With HISS, we obtain for interstitial K near the interface of SiO2 on Si3N4 (2.6 Å into the amorphous SiO2 from interface 2, bonded to 7 O at charge +1) (remark: one site in one model; shallow levels aren't counted) a stable charge state q for any EF in the a-Si3N4 gap of 1 e.